DFT results

GGA-PBEsol gives Ba2BiAsO6 (Fm-3m) a conduction-band effective mass of 0.30 m_0.